Calculated properties

HSE06 predicts that the K_Al defect in ordered In₀.₁₂₅Al₀.₈₇₅N (Cm) (an ordered alloy, on the 2a site with 4 N neighbours at a mean 1.91 Å) (remark: a lower state may be missing; the host's gap may be too narrow) has a transition level above valence band (+1/0) of 0.88 eV, a transition level below conduction band (+1/0) of 3.66 eV, a transition level above valence band (0/-1) of 1.35 eV and a transition level below conduction band (0/-1) of 3.19 eV.

optB88-vdW on rev-vdW-DF2 geometries predicts that an ordered monolayer of the carboxylic acid C12H25NO2 (R-COOH → RCOO* + H*, R = 11-aminoundecyl, H* on a surface anion) on bare Cu2O(111) (remark: not checked against measurements; a non-stoichiometric surface may be more stable; a small difference, which magnifies errors; at one density or more, not every molecule is bonded to the surface; at one density or more, protons moved, so the layer isn't quite the equation's product; at one density or more, includes a rearrangement of the surface) has a reaction energy per added molecule (on going from 3.23 to 4.84 per nm², negative if favourable) of -2.5 eV.

RPBE//r²SCAN+rVV10 predicts that initially bare Nb(110), after adsorbing 26.1 O per nm² (0.92 nm² cell) (remark: a rebuilt layer, which a real surface needn't reach; r2SCAN+rVV10 missed its lab check on level shifts) has a work function of 4.44 eV and a change in work function from the unmodified surface of 0.06 eV.

HSE06 gives the Ca_Zr defect in monoclinic zirconia (charge -1, spin 1/2, about C1 symmetry, nucleus: O with 2 Zr at 2.12 to 2.22 Å and 1 Ca at 2.28 Å, with the most spin) (remark: this charge is never the stable one) a net p spin on the atom (in its PAW sphere) of 0.677 electrons.

HSE06+D3(BJ) predicts that the oxygen vacancy with added NH near the interface of amorphous Al₂O₃ on monolayer MoS₂ (1.5 Å into the amorphous Al2O3 from interface 1) (remark: one site in one model; shallow levels aren't counted) has a stable charge with the Fermi level at the VBM of monolayer MoS2 of 1 e and a stable charge with the Fermi level at the CBM of monolayer MoS2 of 0.00 e.

rev-vdW-DF2 predicts that the band of the antisymmetric Si-H stretch of SiH2 bonded to two O (one mode per cell) at the reacting site after the step O-SiH2(NEt2)* + H2O → O-SiH2(OH)* + HNEt2 (earlier: SiH2(NEt2)2 binds at O-H and loses NEt2 as HNEt2) on amorphous InGaZnO₄ surface model (OH coverage = 6.9 nm⁻²) (1.2 nm² cell) (remark: such values missed their lab check in r2SCAN+rVV10; one small patch, and a learned potential made the glass; the product may have lower forms) has a harmonic wavenumber of 2059 cm-1.

HSE06 gives Lu_Hf-Ti_Hf in monoclinic hafnium oxide (charge +1, spin 1, about C1 symmetry, nucleus: O with 2 Hf at 2.00 to 2.13 Å and 1 Lu at 2.14 Å, 5.24 Å from the atom with the most spin) a net p spin on the atom (in its PAW sphere) of 0.043 electrons.

LC-ωPBE-D3(BJ)/SMD//B3LYP-D4 with no outer waters gives the aqueous conversion of [Co(C6H5N3)2(H2O)4]²⁺ (octahedral, quartet, ligand bound by 2 ring N, protonated at ring N ×2) to [Co(C6H5N3)2(H2O)3]²⁺ (trigonal bipyramidal, quartet, ligand bound by 2 ring N, protonated at ring N ×2) (balanced by liquid water; ligand, in any protonation state: benzotriazole) (remark: not checked against measurements) a standard Gibbs energy change at 25 °C of 17.5 kJ/mol.

HSE06-D3(BJ)//r²SCAN+rVV10 with a ωB97M-V cluster correction predicts that the etch step (*O)2SiF2 + Cl(g) → (*O)SiClF2 + *O• (Cl• breaking the Si-O back bond, from the Si side; once the site has reacted with 1 HF) on alpha-cristobalite SiO₂ (101) surface bearing 4.9 F per square nanometre (1.63 nm² cell) (remark: r2SCAN+rVV10 missed its lab check on barriers; semilocal DFT tends to lower or remove radicals' barriers) has an activation barrier (from the adsorbed state) of 1.80 eV, a reverse barrier of 0.60 eV and an overall barrier (largest rise from any state to a later one) of 1.80 eV.

LAK on r²SCAN geometries gives a hydroxyl's O at interstitial H (charge -1; with two electrons trapped on metals) in a-In–Ga–Zn–O with cation ratio In:Ga:Zn = 2:2:1 (remark: such values missed their lab check; a learned potential made the glass; some sites may ionize in a larger cell; some sites aren't minima in HSE06; some sites include a lasting rearrangement of the glass; most sites are probably less stable than at charge +1) a size of the quadrupole coupling C_Q of ¹⁷O (mean over 33 sites) of 5.57 MHz, a size of the quadrupole coupling C_Q of ¹⁷O (lowest of 33 sites) of 2.03 MHz, a size of the quadrupole coupling C_Q of ¹⁷O (highest of 33 sites) of 7.55 MHz, a scatter (1σ) of the size of the quadrupole coupling C_Q of ¹⁷O (over 33 sites) of 1.11 MHz and a size of the quadrupole coupling C_Q of ¹⁷O (mean over the 5 sites where it's bonded to 2 In) of 6.20 MHz.

HSE06 on r²SCAN geometries gives an O atom (bonded to 1 Ga and 2 Zn; 2.72 Å from the defect) at an O vacancy holding one H (charge -1; as H on metal; the missing O was bonded to 2 Ga and 1 Zn; nearest metals Ga at 1.4 Å, Ga at 1.6 Å, Zn at 1.7 Å, Zn at 3.2 Å and Zn at 3.3 Å) in amorphous Ga-Zn mixed oxide with a molar Ga-to-Zn ratio of 1:5 (remark: such values missed their lab check; a learned potential made the glass; it may ionize in a larger cell; metals trap two of the electrons, and in HSE06 such forms are almost never as stable as charge +1; the sign means little, as η is near 1) a quadrupole coupling C_Q of ¹⁷O of 4.55 MHz.

RPBE//rev-vdW-DF2 predicts that the elementary step CF₂C(O)O* + * → CF₂* + CO₂* on Rh(100) has an activation barrier from the adsorbed reactant of 0.84 eV.

r²SCAN+rVV10 on r²SCAN geometries predicts that an Co atom dissolved interstitially in amorphous GeSe (charge +1, mean over cells) (remark: not checked against measurements; a learned potential made the glass; charge or spin leaves the guest in some cells; an electronic state is unsure) has a barrier to migrate 10 Å from its lowest site of 1.51 eV.

HSE06 on r²SCAN geometries gives a Zn atom (neighbours O at 1.86, 1.96, 1.97 and 2.11 Å; nearest metal Zn at 2.68 Å; 3.55 Å from the defect) at interstitial H (charge +1; as a hydroxyl; nearest metals Ga at 2.3 Å, In at 2.6 Å, Ga at 2.8 Å, Ga at 2.8 Å and Ga at 2.9 Å) in a-In–Ga–Zn–O with cation ratio In:Ga:Zn = 1:2:1 (remark: such values missed their lab check; a learned potential made the glass) a quadrupole coupling C_Q of ⁶⁷Zn of -29.9 MHz and a field-gradient asymmetry η of 0.67.

HISS predicts that W_Hf-Hᵢ in ordered Hf₀.₅Zr₀.₅O₂ (Pc) (net spin 2 μB at charge -1 and 1 μB at charge -2, in a metastable form at charge -1) (remark: such values missed their lab check) has a relaxation energy (charge -1, from the geometry of charge -2) of 1.34 eV, a Huang Rhys factor (charge -1, from the geometry of charge -2) of 54, an effective phonon energy (charge -1, along the -1/-2 configuration coordinate) of 21 meV, a relaxation energy (charge -2, from the geometry of charge -1) of 1.31 eV, a Huang Rhys factor (charge -2, from the geometry of charge -1) of 44 and an effective phonon energy (charge -2, along the -1/-2 configuration coordinate) of 25 meV.

r2SCAN predicts that Ag on Zn's site next to a vacancy of Zn in wurtzite ZnO (P63mc) (net spin 0 μB at charge -1 and 1 μB at charge -2) (remark: such energies were too low in their lab check) has a vertical emission energy if radiative (electron capture at charge -1) of 0.11 eV, a vertical photoionization energy (electron release from charge -2) of 0.91 eV, a vertical emission energy if radiative (hole capture at charge -2) of 0.35 eV and a vertical photoionization energy (hole release from charge -1) of 1.15 eV.

a collision-limit estimate on CCSD(T)//PBE0-D3(BJ) predicts that the gas-phase reaction RhF3 → RhF2 + F (remark: not checked against measurements; the program warned about an electronic state) has a log10 of an upper bound on the high-pressure rate constant in s⁻¹ (200 °C) of -10.5, a log10 of an upper bound on the high-pressure rate constant in s⁻¹ (300 °C) of -5.9 and a log10 of an upper bound on the high-pressure rate constant in s⁻¹ (400 °C) of -2.7.

r2SCAN gives an In atom (bonded to 4 O; to 6 O without the defect; 3.55 Å from the defect) at an O vacancy (charge +2; the missing O was bonded to 1 In and 2 Ga; nearest metals Ga at 1.9 Å, Ga at 2.1 Å, In at 2.1 Å, In at 3.3 Å and Ga at 3.5 Å) in a-In–Ga–Zn–O with cation ratio In:Ga:Zn = 3:2:1 (remark: such values missed their lab check, which had only other elements; a learned potential made the glass; includes a lasting rearrangement of the glass; the sign means little, as η is near 1) a quadrupole coupling C_Q of ¹¹⁵In of -346 MHz and a field-gradient asymmetry η of 0.99.

HSE06 on r²SCAN geometries gives AlN (P63mc) with Si on 2.78% of the Al sites (1.3×10²¹ cm⁻³) (periodic array of neutral dopants, at the undoped r2SCAN lattice, site symmetry m, no spin-orbit coupling) (remark: not checked against measurements; another form is close in energy, and other methods may prefer it) a dopant scattering potential for electrons (rms matrix element times cell volume, between states 0.63 Å⁻¹ apart and 0.80 eV from the band edge) of 44 eV Å³.

HSE06 predicts that interstitial Rh in 4H-SiC (P63mc) (4H polytype, charge +1, spin 1, about C3v symmetry, nucleus: Si with 4 C at 1.88 to 1.89 Å, 3.78 Å from the atom with the most spin, mean of 3 alike) (remark: the ground state is unsure; the isotropic part lacks core polarization) has a principal ²⁹Si hyperfine value (smallest in size) of -10.7 MHz, a principal ²⁹Si hyperfine value (middle in size) of -11.0 MHz and a principal ²⁹Si hyperfine value (largest in size) of -14.2 MHz.

RPBE on r²SCAN geometries predicts that K diffusion by exchange with a vacancy in hafnium diboride (P6/mmm) (on Hf's site, paired with a vacancy of Hf, rich limits set by the pure elements or spontaneous vacancies, ignoring other compounds) (remark: the same calculation in r2SCAN missed its lab check; may not be converged with the cell's size; diffusion in real samples may be far faster) has an activation energy of diffusion with equilibrium vacancies (Hf-rich) of 10.07 eV and an activation energy of diffusion with equilibrium vacancies (B-rich) of 7.13 eV.

optB86b-vdW on r²SCAN geometries gives the Ga_Ni defect in dinickel silicide (Pnma) (the lowest of the inequivalent sites) (remark: not checked against measurements) a solution energy (against bulk Ga and bulk Ni) of 1.66 eV.

r²SCAN+rVV10 predicts that the reaction H2O → OH* + H* (dissociative adsorption) on monolayer h-BN (1.35 nm² cell) has a change in the cell's outward dipole (with the products adsorbed, from the surface before the step) of -0.04 e Å.

rev-vdW-DF2 predicts that the reaction Al(Me-amd)I2* → AlI2* + Me-amd* on Al/Cu-terminated θ-CuAl2(101) (Me-amd: N,N'-dimethylacetamidinate) has a Al-N distance in the transition state (breaking bond) of 2.69 Å, a magnitude of the transition state's imaginary frequency (rigid slab) of 110 cm-1, a net Bader charge on the adsorbate in the transition state of -0.60 e and a zero-point correction to the forward barrier of -0.03 eV.

ωB97X-D3(BJ) gives the reaction of TaCl₄F with HF to form TaCl₃F₂ and HCl in the gas phase a reaction entropy at 298 K and 1 bar of -1.8 J/(mol K) and a zero-point contribution to the reaction enthalpy of -4.3 kJ/mol.

G0W0@ωB97X-D3(BJ)//ωB97X-D3(BJ) predicts that gaseous SiO(OH)2 (name: dihydroxooxosilicon) has a binding energy of occupied level 7 (counted from the highest, with levels of like energy grouped) of 15.9 eV and a binding energy of occupied level 8 (counted from the highest, with levels of like energy grouped) of 18.4 eV.

HSE06 predicts that the Ge_Ti defect in tetragonal perovskite barium titanate (remark: the perfect host is probably unstable at 0 K) has a distance from the Ge atom to its nearest neighbour, O (charge +1) of 1.81 Å, a displacement of the Ge atom from the lattice site (charge +1) of 0.23 Å, a distance from the Ge atom to its nearest neighbour, O (charge 0) of 1.84 Å and a displacement of the Ge atom from the lattice site (charge 0) of 0.03 Å.

rev-vdW-DF2 gives the reaction IrCp(CO)2* → Ir(CO)2* + (Cp)* on Ir(211) precovered with 7.7 CO per nm² (1.82 nm² cell) (remark: the saddle has no imaginary mode on a rigid slab) a Ir-C distance in the transition state (breaking bond) of 2.63 Å, a net Bader charge on the adsorbate in the transition state of -0.09 e and a zero-point correction to the forward barrier of -0.02 eV.

transition-state theory on r²SCAN+rVV10 predicts that the reaction O-H* + O-AlMe(OiPr)* → (O)2Al(OiPr)* + CH4 (later ligand exchange; following O-H* + AlMe2(OiPr) → O-AlMe(OiPr)* + CH4; the grafted Al is bonded to one O and one OH of the surface) on hydroxyl-terminated hexagonal La₂O₃(0001) with a surface OH density of 10.0 nm⁻² (1.20 nm² cell) (remark: this method missed its lab check on barriers; may be largely strain) has a log10 of the rate constant of crossing the barrier in s⁻¹ (100 °C) of -6.0, a log10 of the rate constant of crossing the barrier in s⁻¹ (200 °C) of -2.0, a log10 of the rate constant of crossing the barrier in s⁻¹ (300 °C) of 0.6 and a log10 of the rate constant of crossing the barrier in s⁻¹ (400 °C) of 2.4.

RPBE//rev-vdW-DF2 gives the formation of solid MoSi₂ from Mo(PF₃)₆(g), 2 SiCl₄(g) and 4 H₂(g) with release of 6 PF₃(g) and 8 HCl(g) (remark: this method missed its lab check, putting depositions too far uphill) a reaction free energy with each gas at 1 bar (200 °C) of -0.04 eV, a reaction free energy with each gas at 1 bar (300 °C) of -1.20 eV and a reaction free energy with each gas at 1 bar (400 °C) of -2.35 eV.

rev-vdW-DF2 on r²SCAN+rVV10 geometries gives the reaction Si-N + H2 → Si-H + H-N of one molecule with one Si-N bond in a-Si₄O₅N₂ (at one 1.71 Å bond picked as typical, with the attacked Si bonded to 1 O and 3 N, and the leaving N to 3 Si at angles of 113° and 119° to the bond) (remark: the same calculation in r2SCAN+rVV10 missed its lab check on reaction energies; a learned potential made the glass; the attacked bond doesn't fully break) a reaction energy (from the free gas and the empty glass, negative if favourable) of 1.85 eV.

HSE06 predicts that a single W atom adsorbed on a free-standing 2H-WSe₂ monolayer at +4% biaxial strain (remark: the adatom has sunk in, nearly as a split interstitial; the same atoms are lower as another defect; not checked against measurements) has a formation energy when neutral (from bcc W) of 5.44 eV, a formation energy when neutral (W-rich) of 5.44 eV and a formation energy when neutral (Se-rich) of 7.25 eV.